crystal & space group & theory & ΔHf [eV per atom] \\
\hline
Ge4S2SeTe & Pm & rev-vdW-DF2 & -0.25 \\